Ba₆Pt₂Au (space group P3̄1m, No. 162) by PET-MAD-S 1.6 (machine-learned potential) => elastic constant C44 7.60 GPa, Poisson's ratio (Hill average) 0.316, longitudinal speed of sound in a polycrystal 2.308 km/s, transverse speed of sound in a polycrystal 1.197 km/s, elastic Debye temperature 111.6 K
Ga2S2Se (space group I41md) by DFT-PBEsol => elastic constant C44 20.77 GPa, Poisson's ratio (Hill average) 0.229, longitudinal speed of sound in a polycrystal 3.738 km/s, transverse speed of sound in a polycrystal 2.217 km/s, elastic Debye temperature 251.0 K
BaSr2In3 (space group P4/mmm) by PET-OMat-S (machine-learned potential) (remark: doubtful: it relaxed to a cell whose proportions differ from the given one's by over 8%) => elastic constant C44 24.37 GPa, Poisson's ratio (Hill average) 0.292
GaScO₃ (space group R3c, No. 161) by DFT-PBEsol => elastic constant C44 74.60 GPa, Poisson's ratio (Hill average) 0.318, longitudinal speed of sound in a polycrystal 7.552 km/s, transverse speed of sound in a polycrystal 3.901 km/s, elastic Debye temperature 591.5 K